trigonal Al1 As2 Ga1 (space group P3m1, trigonal) was studied in DFT (LDA), where its computed bandgap equals 0.72 eV.

LaAu4Sn (space group P6/mmm) was studied in r2SCAN+SOC, where its volume equals 22.2 Å³ per atom.

Within rMS-RPBEl, orthorhombic Al2 N1 P1 (space group Pmn21, orthorhombic) (biaxially strained by +3% in the (001) plane, cell otherwise fixed) is found to have a computed minimum vertical band gap of 0.410 eV.

Within DFT-r2SCAN, orthorhombic Ge1 Pb5 Sn2 (space group Cmm2, orthorhombic) (+3% (001) biaxial strain) (remark: without LO-TO splitting) is found to have a highest optical phonon frequency at Γ of 179 1/cm.